Simulation summary

At the r²SCAN level, ErNaS2 (space group R-3m, No. 166) shows a mass per unit volume of 4.80 g/cm³ and an E_compound − E_competing phases of -171 meV atom⁻¹.
At the r²SCAN level, Cu2RaS2 (space group I4/mmm, No. 139) shows a mass per unit volume of 6.94 g/cm³, an E_compound − E_competing phases of 36 meV atom⁻¹ and a cohesive energy per atom of 4.08 eV/atom.
Experimentally, PdCl2 (orthorhombic, Pnnm) has a density of 4 g/cm³ (291 K). Experimentally, PdCl2 (phase not stated) has a cohesive energy of 2.83 eV per atom (heats of formation). At the GGA-PBE level, PdCl2 (space group I4/m) shows a mass per unit volume of 3.07 g/cm³, an E_compound − E_competing phases of 4 meV atom⁻¹ and a cohesive energy per atom of 2.73 eV/atom.
According to r²SCAN, Sr2NiAl2O7 (space group P-421m) has a mass per unit volume of 3.93 g/cm³ and a cohesive energy per atom of 5.52 eV/atom.
At the GGA-PBE level, beta-ClNZr shows a mass per unit volume of 3.98 g/cm³, an E_compound − E_competing phases of -167 meV atom⁻¹ and a cohesive energy per atom of 6.14 eV/atom.
At the r2SCAN+rVV10 level, BiRhSSe2 (space group Pnma, No. 62) shows a mass per unit volume of 7.49 g/cm³ and a cohesive energy per atom of 3.87 eV/atom.
According to r2SCAN+rVV10, RhTe4 (space group Ccce, No. 68) has a mass per unit volume of 7.55 g/cm³, an E_compound − E_competing phases of 344 meV atom⁻¹, a cohesive energy per atom of 3.13 eV/atom and a density of states at the Fermi energy of 0.75 per eV per atom.
According to r²SCAN, HMn2NaO2 (space group Cmc21, No. 36) has a mass per unit volume of 3.48 g/cm³ and a cohesive energy per atom of 3.95 eV/atom.
At the r2SCAN+rVV10 level, Al2CO4Sc2 (space group R3m, No. 160) shows a mass per unit volume of 3.74 g/cm³, an E_compound − E_competing phases of 18 meV atom⁻¹ and a cohesive energy per atom of 6.77 eV/atom.
At the r²SCAN level, K4Na2Ir2O7 (space group C2/m) shows a mass per unit volume of 4.47 g/cm³, an E_compound − E_competing phases of 36 meV atom⁻¹ and a cohesive energy per atom of 4.00 eV/atom.
At the r²SCAN level, Cs4CuNiS4 (space group I222, No. 23) shows a mass per unit volume of 4.14 g/cm³, an E_compound − E_competing phases of 48 meV atom⁻¹ and a cohesive energy per atom of 3.28 eV/atom.
According to r²SCAN, Cu2Gd2K3Mo4O20 (space group P1, No. 1) has a mass per unit volume of 4.34 g/cm³, an E_compound − E_competing phases of 66 meV atom⁻¹, a cohesive energy per atom of 5.33 eV/atom and a density of states at the Fermi energy of 0.13 per eV per atom.